Calculated properties

P4/nmm PrOI(001) on F-43m ZnSe(110); r2SCAN+rVV10 with HSE06 band edges (remark: 4f levels left out); VBO (PrOI − ZnSe) -0.69 eV; CBO (PrOI − ZnSe) 1.29 eV
tetragonal AlInP2 (100) [zincblende (110)] on a cubic SiGe (110) substrate; r2SCAN+rVV10 (remark: not checked against measurements); VBO (AlInP2 − SiGe) -0.96 eV; CBO (AlInP2 − SiGe) 0.16 eV
R-3m TlBiS2(0001) on P42/nmc HfO2(101); r2SCAN+rVV10 with HSE06 band edges; VBO (TlBiS2 − HfO2) 3.59 eV
rhombohedral LaCuO2 (01-12) on a tetragonal LaOF (100) substrate; r2SCAN+rVV10 with HSE06 band edges; VBO (LaCuO2 − LaOF) 1.14 eV; CBO (LaCuO2 − LaOF) -1.44 eV
orthorhombic Sb2Se3 (100) on a cubic SiGe (110) substrate; r2SCAN+rVV10 with HSE06 band edges; VBO (Sb2Se3 − SiGe) -0.90 eV; CBO (Sb2Se3 − SiGe) -0.57 eV
rhombohedral Ba3Nb2O8 (01-12) on a cubic MnSe (100) substrate; r2SCAN+rVV10 with HSE06 band edges; VBO (Ba3Nb2O8 − MnSe) -3.82 eV; CBO (Ba3Nb2O8 − MnSe) 0.17 eV
Fm-3m Rb2Se(111) on Fd-3m Si(111); r2SCAN+rVV10 with HSE06 band edges; VBO (Rb2Se − Si) -0.66 eV; CBO (Rb2Se − Si) 0.86 eV
hexagonal GaN (0001)A on a rhombohedral CdCl2 (0001) substrate; r2SCAN+rVV10 with HSE06 band edges; VBO (GaN − CdCl2) 0.41 eV; CBO (GaN − CdCl2) -1.25 eV
cubic Rb2S (111) on an orthorhombic AlInN2 (010) [wurtzite (10-10)] substrate; r2SCAN+rVV10 with HSE06 band edges; VBO (Rb2S − AlInN2) 1.05 eV; CBO (Rb2S − AlInN2) 1.50 eV
I-42d SiO2(101) on R-3c Fe2O3(0001); r2SCAN+rVV10 with HSE06 band edges; VBO (SiO2 − Fe2O3) -0.98 eV; CBO (SiO2 − Fe2O3) 3.41 eV
cubic Cs2SnCl6 (111) on a GaSe (0001) (P63/mmc) substrate; r2SCAN+rVV10 with HSE06 band edges; VBO (Cs2SnCl6 − GaSe) -2.42 eV; CBO (Cs2SnCl6 − GaSe) -0.29 eV
P-31m PbSb2O6(11-20) on P42/mnm MnO2(101); r2SCAN+rVV10 with HSE06 band edges; VBO (PbSb2O6 − MnO2) 0.35 eV; CBO (PbSb2O6 − MnO2) 1.79 eV